Computed values

With RPBE//r2SCAN+rVV10, we obtain for the reaction Ga-O-H* + AlMe3 → Ga-O-AlMe2* + CH4 (next cycle's ligand exchange; following O-H* + GaMe3 → O-GaMe2* + CH4 and then O-GaMe2* + H2O → O-GaMe(OH)* + CH4 and then O-GaMe(OH)* + H2O → O-Ga(OH)2* + CH4; the grafted Ga is bonded to one O and one OH of the surface) on low-cristobalite SiO2(101) carrying 4.9 single (Q³) SiOH groups per 100 Å² (A_cell = 1.63 nm²) (remark: r2SCAN+rVV10 missed its lab check on barriers; the starting surface has a lower form) a ΔE‡ relative to the adsorbed reactants of 0.66 eV, an ETS relative to the separated reactants of 0.09 eV and a transition-state energy relative to the adsorbed products of 1.46 eV.